Calculated properties

| compound | system | functional | remark | ¹¹B isotropic HFCC [MHz] | axial part b of the boron-11 hyperfine tensor (where A∥ = a + 2b) [MHz] |
|---|---|---|---|---|---|
| h-boron nitride | C–N complex (C_B–N_B), at the measured lattice, charge 0, spin 1/2, about C1 symmetry, nucleus: B with 3 N at 1.45 to 1.47 Å, 2.49 Å from the atom with the most spin | hybrid DFT (HSE06) | in a test radical the isotropic part was over 25% off the all-electron value | 12.2 | 2.31 |